First-principles data

When Ca$_2$PtZn [Amm2] (-1.6% uniaxial strain along [010]) is calculated with GGA-PBE, the density of states within about 0.2 eV of the Fermi level is 0.570 states/eV per atom, the mean Fermi velocity is 4.784 10⁵ m/s, the energy relative to the unstrained cell is 0.776 meV/atom and the uniaxial stress, positive in tension is -0.489 GPa. When ZrTa$_2$WC$_4$ [Cmmm] (+3% biaxial strain in the (010) plane, other dimensions held) is calculated with WC, the density of states within about 0.2 eV of the Fermi level is 0.326 states/eV per atom, the energy relative to the unstrained cell is 49.07 meV/atom and the mean in-plane stress, positive in tension is 21.55 GPa.